Simulation summary

With r2SCAN+U+rVV10, we obtain for Br6 Cr1 Sc1 in P3̄1c a share of the heat-carrying phonons' scattering that is by four-phonon collisions at 300 K by the Boltzmann equation in r2SCAN+U of 9.0 % and a free path beyond which half of the heat is carried at 300 K by the Boltzmann equation in r2SCAN+U of 24.4 nm.

Calculations on Ba2 Cu2 O5 in Pna2₁ with r2SCAN+U yield a share of the heat-carrying phonons' scattering that is by four-phonon collisions at 300 K by the Boltzmann equation in r2SCAN+U of 6.7 %.

With r2SCAN+U, we obtain for Cu3 Fe2 Mg1 O8 in C2/m (temperature: 300, grain: 20) a share of the heat-carrying phonons' scattering that is by four-phonon collisions at 300 K by the Boltzmann equation in r2SCAN+U of 3.6 % and a free path beyond which half of the heat is carried at 300 K by the Boltzmann equation in r2SCAN+U of 76.8 nm.

Calculations on monoclinic NaNiO₂ (temperature: 300) with r2SCAN+U yield a share of the heat-carrying phonons' scattering that is by four-phonon collisions at 300 K by the Boltzmann equation in r2SCAN+U of 8.2 % and a free path beyond which half of the heat is carried at 300 K by the Boltzmann equation in r2SCAN+U of 18.5 nm.